formula, space group, case, theory, result
AlGa2Ti2, "P4/m, #83", (121) slab, r2SCAN+rVV10, surface energy σ 1.81 J/m2
VNi2Te3, "P2_1/m, #11", -, r²SCAN, bulk modulus B 24 GPa